Calculated properties

orthorhombic IrPtGe2 (Pmn21) was studied in LDA, where its density of states N(E) averaged over approximately EF ± 0.4 eV equals 0.183 states/eV per atom.